DFT results

At the r2SCAN meta-GGA level, C solute at the (11-21)[1-100] STGB in hcp Ru (interstitial dopant, areal concentration 4.77×10¹⁸ m⁻²) shows a minimum C–Ru separation of 1.95 Å, a q_Bader(C solute) of -0.85 e and a grain boundary expansion relative to the clean boundary, measured along the boundary normal of 0.29 Å.